Q: What does PBEsol give for zinc-blende InSb (space group F-43m, #216) (remark: doubtful)?
A: The Vickers hardness (empirical estimate) is 3.035 GPa, the longitudinal speed of sound in a polycrystal is 3.515 km/s, the transverse speed of sound in a polycrystal is 1.873 km/s and the elastic Debye temperature is 191.8 K.
Experimentally, it has a Knoop hardness of 220 kgf/mm², or 2.16 GPa (25 g load, orientation-dependent), a longitudinal speed of sound of 3.7 km/s, a transverse speed of sound of 1.91 km/s (293 K) and a Debye temperature of 202 K.